According to SOGGA, a neutral native Sc interstitial (Sc$_{\mathrm{i}}$) in Sc$_{3}$Cu$_{6}$Ga$_{5}$ in C2/m (pure-element reservoirs, 28-atom supercell) (remark: doubtful: it includes the strain energy of another functional's geometry) has a formation energy of 0.46 eV.